Calculated properties

r2SCAN meta-GGA run on MgO10P2Sn2 in Fdd2 finished: average Bader volume per Mg atom = 5.4 Å^3, average Bader volume per Sn atom = 10.1 Å^3, average Bader volume per P atom = 2.8 Å^3, average Bader volume per O atom = 15.2 Å^3
r2SCAN meta-GGA run on Fe4Si6Sr in I-42m finished: net spin moment = 0.00 μB per atom